| crystal | symmetry | functional | bulk modulus [GPa] |
|---|---|---|---|
| IrAsTe | Pmn21 | PBEsol | 148 |
| Sr2PtH4 | I4/mmm | PBEsol | 48 |
| NaCa2InBr6 | R3 | HSE06 | 21 |
| cubic perovskite BaSiO3 | - | LDA | 217 |
| La2S2Se | Immm | PET-OMAD-S (machine-learned potential) | 36 |
| CaThBr6 | C2/m | PET-MAD-S 1.6+D3(BJ) (machine-learned potential) | 16 |
| Al4N3P | P-43m | PET-MAD-S 1.6 (machine-learned potential) | 169 |
| W2RuIr | I4/mmm | SevenNet-l3i5 (machine-learned potential) | 320 |
| Mg3CdO4 | Imm2 | PBEsol | 126 |
| Sc2HfIn3 | P4/mmm | PBEsol | 84 |
| LiTiPtAl | F-43m | PBEsol | 147 |
| CsZnAgSe2 | Cmme | N12 | 17 |